Computed values

Formula & Symmetry & Case & Functional & Result \\
\hline
CdZnS2 & P3m1 & - & GGA-PBEsol & Γ-point frequency of the computational cell's topmost phonon branch 325.2 cm^-1 \\
ZnKP & - & film, in (11-20) orientation,, roughly 10 angstroms thick, using the ordered phase's crystallographic axes, outermost potassium atoms replaced by sodium & HISS & calculated band gap Eg 2.16 eV \\